formula; case; method; remark; result
hydroxylated monoclinic ZrO2(-111), with 4.5 bridging OH per nm²; "reaction O-H* + Ru(tmm)(CO)3 → O-Ru(CO)3(tmm·H)* (Ru(tmm)(CO)3 = tricarbonyl(trimethylenemethane)ruthenium) at a full inhibitor layer of butylphosphonic acid (bound by BuPO3H2 + OH* → PC4H10O3* + H2O; 4.5 per nm²), 1.33 nm² cell, gas at 10 Pa"; transition-state theory on HSE06-D3(BJ)//r2SCAN+rVV10; "not checked against measurements; a structure isn't fully relaxed; from a constrained structure, not a true saddle; other bonds change too; the final products' energy is unknown; the reference layer relaxed to a lower form; with estimated vibrations"; "base-10 logarithm of the per-site net rate in s⁻¹ at 150 °C, assuming no competing reactions -80.7; base-10 logarithm of the per-site net rate in s⁻¹ at 250 °C, assuming no competing reactions -65.3; base-10 logarithm of the per-site net rate in s⁻¹ at 350 °C, assuming no competing reactions -54.9"
Si(100)-(2×1):H with one H per dimer atom; reaction Si-H* + SiH3(NSi2H6) → Si-NSi2H6* + SiH4, 1.18 nm² supercell, gas pressure 10 Pa; transition-state theory on HSE06-D3(BJ)//r2SCAN+rVV10; "r2SCAN+rVV10 missed its lab check on sticking probabilities; the saddle covers only part of the step; with estimated vibrations"; "base-10 logarithm of the per-site net rate in s⁻¹ at 150 °C, assuming no competing reactions -13.5; base-10 logarithm of the per-site net rate in s⁻¹ at 250 °C, assuming no competing reactions -11.3; base-10 logarithm of the per-site net rate in s⁻¹ at 350 °C, assuming no competing reactions -9.8; base-10 logarithm of the per-site net rate in s⁻¹ at 450 °C, assuming no competing reactions -8.7"
amorphous SiO2 film surface with an areal OH density of 4.1/nm²; "reaction O-H* + HfCp(NMe2)3 → O-Hf(C5H5)(NMe2)2* + HNMe2 (HfCp(NMe2)3 = (cyclopentadienyl)tris(dimethylamido)hafnium) at a full inhibitor layer of butanoic acid (bound by nPrCOOH + OH* → C4H7O2* + H2O; 3.4 per nm²), 1.45 nm² supercell, gas pressure 10 Pa"; transition-state theory on r2SCAN+rVV10; "not checked against measurements; from a constrained structure, not a true saddle; one patch of a glass that a learned potential made; the separated products may be too high; the slab has a lower form; with estimated vibrations"; "base-10 logarithm of the per-site net rate in s⁻¹ at 150 °C, assuming no competing reactions -10.0; base-10 logarithm of the per-site net rate in s⁻¹ at 250 °C, assuming no competing reactions -9.0; base-10 logarithm of the per-site net rate in s⁻¹ at 350 °C, assuming no competing reactions -8.4"
β-Si3N4(0001) with 6.0 × 10¹⁴ cm⁻² OH and 6.0 × 10¹⁴ cm⁻² NH; "reaction O-H* + MoCl5 → O-MoCl4* + HCl at a full inhibitor layer of (dimethylamino)trimethylsilane (bound by SiMe3(NMe2) + H* → SiC3H9* + C2H7N; 2.0 per nm²), less one molecule per cell,, 1.50 nm² supercell, gas pressure 10 Pa"; transition-state theory on r2SCAN+rVV10; "not checked against measurements; from a constrained structure, not a true saddle; the slab has a lower form; with estimated vibrations"; "base-10 logarithm of the per-site net rate in s⁻¹ at 250 °C, assuming no competing reactions 1.6; base-10 logarithm of the per-site net rate in s⁻¹ at 400 °C, assuming no competing reactions 1.2; base-10 logarithm of the per-site net rate in s⁻¹ at 550 °C, assuming no competing reactions 0.9"
amorphous Al2O3 with 7.2 OH per nm²; "reaction O-H* + MoF6 → O-MoF5* + HF at a full inhibitor layer of (dimethylamino)trimethylsilane (bound by SiMe3(NMe2) + H* → SiC3H9* + C2H7N; 2.7 per nm²), less one molecule per cell,, 1.11 nm² cell, gas at 10 Pa"; transition-state theory on HSE06-D3(BJ)//r2SCAN+rVV10; "not checked against measurements; one patch of a glass that a learned potential made; the slab has a lower form; with estimated vibrations"; "base-10 logarithm of the per-site net rate in s⁻¹ at 250 °C, assuming no competing reactions 1.3; base-10 logarithm of the per-site net rate in s⁻¹ at 400 °C, assuming no competing reactions 0.8; base-10 logarithm of the per-site net rate in s⁻¹ at 550 °C, assuming no competing reactions 0.6"
bare Mo(110); "reaction [C5H7O2]* + MoCp2H2 → H* + [C5H7O2]MoH(C5H5)2* (MoCp2H2 = bis(cyclopentadienyl)dihydridomolybdenum) at a full inhibitor layer of acetylacetone (enol) (bound by Hacac → C5H7O2* + ½ H2; 3.3 per nm²), less one molecule per cell,, 1.54 nm² cell, gas at 10 Pa"; transition-state theory on r2SCAN+rVV10; "not checked against measurements; from a constrained structure, not a true saddle; the final products' energy is unknown; with estimated vibrations"; "base-10 logarithm of the per-site net rate in s⁻¹ at 150 °C, assuming no competing reactions -51.4; base-10 logarithm of the per-site net rate in s⁻¹ at 250 °C, assuming no competing reactions -41.8; base-10 logarithm of the per-site net rate in s⁻¹ at 350 °C, assuming no competing reactions -35.3"
hydroxylated w-ZnO(0001) with 5.6 bridging OH nm⁻²; reaction MoO2Cl2 → MoO2Cl* + Cl*, 1.08 nm² supercell, gas pressure 10 Pa; transition-state theory on rev-vdW-DF2//r2SCAN+rVV10; "this method missed its lab check on sticking probabilities; a higher saddle may lie on the way; a lower path may exist; includes a rearrangement of the surface; other bonds change too; the polar slab has an unscreened field; the product can fall back, so it assumes a further step that takes 1 s"; "base-10 logarithm of the per-site net rate in s⁻¹ at 150 °C, assuming no competing reactions 0.3; base-10 logarithm of the per-site net rate in s⁻¹ at 250 °C, assuming no competing reactions 0.3; base-10 logarithm of the per-site net rate in s⁻¹ at 350 °C, assuming no competing reactions 0.3; base-10 logarithm of the per-site net rate in s⁻¹ at 450 °C, assuming no competing reactions 0.3"
amorphous HfO2 film surface with an areal OH density of 6.7/nm²; "reaction O-[C5H13O2Si]* + Hf(NEtMe)4 → O-Hf(NEtMe)3* + [C5H13O2Si]NEtMe* (Hf(NEtMe)4 = tetrakis(ethylmethylamido)hafnium) at a full inhibitor layer of trimethoxy(propyl)silane (bound by Si(nPr)(OMe)3 + H* → SiC5H13O2* + CH4O; 2.5 per nm²), less one molecule per cell,, 1.19 nm² supercell, gas pressure 10 Pa"; transition-state theory on r2SCAN+rVV10; "not checked against measurements; a by-product's leaving isn't counted; an unconfirmed saddle; crowded by its periodic images; one patch of a glass that a learned potential made; other bonds change too; the product can fall back, so it assumes a further step that takes 1 s; with estimated vibrations"; "base-10 logarithm of the per-site net rate in s⁻¹ at 150 °C, assuming no competing reactions -19.4; base-10 logarithm of the per-site net rate in s⁻¹ at 250 °C, assuming no competing reactions -19.6; base-10 logarithm of the per-site net rate in s⁻¹ at 350 °C, assuming no competing reactions -19.7"
wurtzite CoO(0001) with 5.7 bridging OH per nm² (a model of cobalt's native oxide); "reaction O-H* + Ru(tmm)(CO)3 → O-Ru(CO)3(tmm·H)* (Ru(tmm)(CO)3 = tricarbonyl(trimethylenemethane)ruthenium) at a full inhibitor layer of acetylacetone (enol) (bound by Hacac + OH* → C5H7O2* + H2O; 2.8 per nm²), less one molecule per cell,, 1.40 nm² cell, gas at 10 Pa"; transition-state theory on HSE06-D3(BJ)//r2SCAN+rVV10; "not checked against measurements; from a constrained structure, not a true saddle; other bonds change too; the true top may be higher; with estimated vibrations"; "base-10 logarithm of the per-site net rate in s⁻¹ at 150 °C, assuming no competing reactions -14.9; base-10 logarithm of the per-site net rate in s⁻¹ at 250 °C, assuming no competing reactions -12.2; base-10 logarithm of the per-site net rate in s⁻¹ at 350 °C, assuming no competing reactions -10.6"
bare TiN(100); "reaction WF6 → WF6* (between the inhibitors) at a full inhibitor layer of aniline (bound by aniline → C6H6N* + ½ H2; 4.5 per nm²), less one molecule per cell,, 1.78 nm² cell, gas at 10 Pa"; transition-state theory on r2SCAN+rVV10; "not checked against measurements; from a constrained structure, not a true saddle; the adsorbed precursor is ionized, so this holds only at about one per cell; the top may be a constrained point on the way into the layer; with estimated vibrations"; "base-10 logarithm of the per-site net rate in s⁻¹ at 250 °C, assuming no competing reactions 3.8; base-10 logarithm of the per-site net rate in s⁻¹ at 400 °C, assuming no competing reactions 3.1; base-10 logarithm of the per-site net rate in s⁻¹ at 550 °C, assuming no competing reactions 2.3"
bare Cu(111); "reaction Ru(EtCp)2 → C14H17Ru* + H* (by C-H scission; Ru(EtCp)2 = bis(ethylcyclopentadienyl)ruthenium) at a full inhibitor layer of pyridine (bound by pyridine → C5H4N* + ½ H2; 4.7 per nm²), less one molecule per cell,, 1.48 nm² cell, gas at 10 Pa"; transition-state theory on r2SCAN+rVV10; "not checked against measurements; an unconfirmed saddle; assumes that the H is carried off; with estimated vibrations"; "base-10 logarithm of the per-site net rate in s⁻¹ at 150 °C, assuming no competing reactions -12.5; base-10 logarithm of the per-site net rate in s⁻¹ at 250 °C, assuming no competing reactions -10.3; base-10 logarithm of the per-site net rate in s⁻¹ at 350 °C, assuming no competing reactions -8.7"
bare Ru(0001) slab; "reaction [C2H3O2]* + Ti(NMe2)4 → NMe2* + [C2H3O2]Ti(NMe2)3* (Ti(NMe2)4 = tetrakis(dimethylamido)titanium) at a full inhibitor layer of acetic acid (bound by AcOH → C2H3O2* + ½ H2; 7.6 per nm²), less one molecule per cell,, 1.57 nm² supercell, gas pressure 10 Pa"; transition-state theory on r2SCAN+rVV10; "not checked against measurements; a chelated product may be lower; a product has no bond to the surface, and might desorb; the product can fall back, so it assumes a further step that takes 1 s; with estimated vibrations"; "base-10 logarithm of the per-site net rate in s⁻¹ at 150 °C, assuming no competing reactions -23.2; base-10 logarithm of the per-site net rate in s⁻¹ at 250 °C, assuming no competing reactions -20.9; base-10 logarithm of the per-site net rate in s⁻¹ at 350 °C, assuming no competing reactions -20.7"
bare W(110) slab; "reaction HfCp(NMe2)3 → C11H22HfN3* + H* (by C-H scission; HfCp(NMe2)3 = (cyclopentadienyl)tris(dimethylamido)hafnium) at a full inhibitor layer of pyrrole (bound by pyrrole → C4H4N* + ½ H2; 4.7 per nm²), 1.48 nm² supercell, gas pressure 10 Pa"; transition-state theory on optB88-vdW//r2SCAN+rVV10; "not checked against measurements; a product has no bond to the surface, and might desorb; assumes that the H is carried off; with estimated vibrations"; "base-10 logarithm of the per-site net rate in s⁻¹ at 150 °C, assuming no competing reactions -14.3; base-10 logarithm of the per-site net rate in s⁻¹ at 250 °C, assuming no competing reactions -12.9; base-10 logarithm of the per-site net rate in s⁻¹ at 350 °C, assuming no competing reactions -11.9"
bare Pt(111) slab; "reaction Mo(NMe2)4 → C8H23MoN4* + H* (by C-H scission; Mo(NMe2)4 = tetrakis(dimethylamido)molybdenum), 1.07 nm² supercell, gas pressure 10 Pa"; transition-state theory on r2SCAN+rVV10; "this method missed its lab check on sticking probabilities; assumes that the H is carried off; its electronic state is in doubt; with estimated vibrations"; "base-10 logarithm of the per-site net rate in s⁻¹ at 150 °C, assuming no competing reactions 4.2; base-10 logarithm of the per-site net rate in s⁻¹ at 250 °C, assuming no competing reactions 4.1; base-10 logarithm of the per-site net rate in s⁻¹ at 350 °C, assuming no competing reactions 4.1; base-10 logarithm of the per-site net rate in s⁻¹ at 450 °C, assuming no competing reactions 4.1"
Cu2O(100) with a bridging OH density of 5.6 nm⁻², as a model of the native oxide on Cu; "reaction RuCp2 → C10H9Ru* + H* (by C-H scission, and then H2O leaves to the gas, taking the surface's OH with it; RuCp2 = bis(cyclopentadienyl)ruthenium), 1.43 nm² supercell, gas pressure 10 Pa"; transition-state theory on r2SCAN+rVV10; "this method missed its lab check on sticking probabilities; a lower path may exist; an upper limit"; "base-10 logarithm of the per-site net rate in s⁻¹ at 150 °C, assuming no competing reactions -6.4; base-10 logarithm of the per-site net rate in s⁻¹ at 250 °C, assuming no competing reactions -5.2; base-10 logarithm of the per-site net rate in s⁻¹ at 350 °C, assuming no competing reactions -4.3; base-10 logarithm of the per-site net rate in s⁻¹ at 450 °C, assuming no competing reactions -3.6"
amorphous Ta2O5 with 4.7 OH per nm²; "reaction O-H* + MoO2Cl2 → O-MoO2Cl* + HCl at a full inhibitor layer of trimethoxy(propyl)silane (bound by Si(nPr)(OMe)3 + H* → SiC5H13O2* + CH4O; 1.6 per nm²), 1.27 nm² cell, gas at 10 Pa"; transition-state theory on optB88-vdW//r2SCAN+rVV10; "not checked against measurements; one patch of a glass that a learned potential made; the slab has a lower form; with estimated vibrations"; "base-10 logarithm of the per-site net rate in s⁻¹ at 250 °C, assuming no competing reactions 2.3; base-10 logarithm of the per-site net rate in s⁻¹ at 400 °C, assuming no competing reactions 1.6; base-10 logarithm of the per-site net rate in s⁻¹ at 550 °C, assuming no competing reactions 1.2"
amorphous Si2N2O with 1.7 NH2, 3.4 OH and 3.4 NH per nm²; "reaction O-[C3H9Si]* + MoCl5 → O-MoCl4* + [C3H9Si]Cl at a full inhibitor layer of (dimethylamino)trimethylsilane (bound by SiMe3(NMe2) + H* → SiC3H9* + C2H7N; 2.5 per nm²), 1.18 nm² cell, gas at 10 Pa"; transition-state theory on HSE06-D3(BJ)//r2SCAN+rVV10; "not checked against measurements; from a constrained structure, not a true saddle; its edge-sharing tetrahedra may be unusually reactive; its electronic state is in doubt; one patch of a glass that a learned potential made; the slab has a lower form; with estimated vibrations"; "base-10 logarithm of the per-site net rate in s⁻¹ at 250 °C, assuming no competing reactions -15.9; base-10 logarithm of the per-site net rate in s⁻¹ at 400 °C, assuming no competing reactions -13.0; base-10 logarithm of the per-site net rate in s⁻¹ at 550 °C, assuming no competing reactions -11.2"
amorphous MoO3 with 4.1 × 10¹⁴ OH/cm² (model of Mo native oxide); reaction MoCp2H2 → MoH(C5H5)2* + H* (MoCp2H2 = bis(cyclopentadienyl)dihydridomolybdenum), 1.46 nm² supercell, gas pressure 10 Pa; transition-state theory on optB88-vdW//r2SCAN+rVV10; "r2SCAN+rVV10 missed its lab check on sticking probabilities; one patch of a glass that a learned potential made; the path was followed in a higher electronic state; the product can fall back, so it assumes a further step that takes 1 s; with estimated vibrations"; "base-10 logarithm of the per-site net rate in s⁻¹ at 150 °C, assuming no competing reactions -10.2; base-10 logarithm of the per-site net rate in s⁻¹ at 250 °C, assuming no competing reactions -8.2; base-10 logarithm of the per-site net rate in s⁻¹ at 350 °C, assuming no competing reactions -6.9; base-10 logarithm of the per-site net rate in s⁻¹ at 450 °C, assuming no competing reactions -7.3"
pristine C54-TiSi2(001); "reaction [C6H6N]* + Ru(tmm)(CO)3 → [C6H6N]Ru(tmm)(CO)2* + CO (Ru(tmm)(CO)3 = tricarbonyl(trimethylenemethane)ruthenium) at a full inhibitor layer of aniline (bound by aniline → C6H6N* + H*; 4.5 per nm²), 1.57 nm² supercell, gas pressure 10 Pa"; transition-state theory on optB88-vdW//r2SCAN+rVV10; "not checked against measurements; from a constrained structure, not a true saddle; the final products' energy is unknown; the slab has a lower form; with estimated vibrations"; "base-10 logarithm of the per-site net rate in s⁻¹ at 150 °C, assuming no competing reactions -72.9; base-10 logarithm of the per-site net rate in s⁻¹ at 250 °C, assuming no competing reactions -59.4; base-10 logarithm of the per-site net rate in s⁻¹ at 350 °C, assuming no competing reactions -50.2"